Computed values

[DD-PBE0 on HSE06 geometries] aluminium nitride, magnesium replacing aluminum next to sulfur replacing nitrogen, charge +1, spin 1/2, about Cs symmetry, nucleus: Al with 4 N at 1.87 to 1.90 Å, 1.9 Å from the atom with the most spin, mean of 2 alike (remark: the isotropic part lacks core polarization): isotropic ²⁷Al HFCC = -26.2 MHz, axial part b of the aluminum-27 hyperfine interaction (A∥ = A_iso + 2b) = 0.74 MHz